(100) Zn₅S₃SeTe surface [#44], 7.9 Å film / HSE06 / electron affinity 3.15 eV
Pt3Zn3Al2 [Pm], neutral Zn vacancy (next to 3 Al, 6 Pt and 4 Zn), 32-atom cell, from the pure elements / AM05 (remark: doubtful: it includes the strain energy of another functional's geometry) / defect formation energy 1.53 eV